First-principles data

| formula | system | method | ⟨d_NN⟩ [angstrom] | thickness d from the bottommost to the topmost atom [angstrom] | d_NN between a substituted site and the rest of the film [angstrom] |
|---|---|---|---|---|---|
| Ca3Ni4In4 | slab cut parallel to the (001) plane, around 8 Å in thickness, indices relative to the ordered structure's axes, outermost In exchanged for Tl | DFT-PBEsol | 2.660 | 7.206 | 2.624 |